Computed values

r2SCAN meta-GGA gives As substituting for Si at the C-core basal-plane 90° Shockley partial in hexagonal carborundum [P6₃mc] (4H polytype, Burgers vector 1/3⟨1-100⟩, line along ⟨11-20⟩, glide plane (0001), core structure: glide set, with the single-period reconstruction, one defect per 12.3 Å of line) (remark: this method missed its lab check in Si; the clean core has a lower form, which was corrected for) a defect–dislocation interaction energy, attraction counted as positive, Fermi energy 0.51 eV above the valence band edge of 0.26 eV and a defect–dislocation interaction energy, attraction counted as positive, Fermi energy 2.07 eV above the valence band edge of 0.73 eV. HSE06 on r²SCAN geometries gives Cu substituting for Si at the interstitial-type Frank partial in cubic elemental silicon [Fd3̄m] (Burgers vector 1/3⟨111⟩, line along ⟨110⟩, fault plane (111), core structure: 5/7 ring, with every atom fourfold, one defect per 15.4 Å of line) (remark: the same calculation in r2SCAN missed its lab check) an E_b to the dislocation (q = -1, E_b > 0 attractive) of 2.38 eV.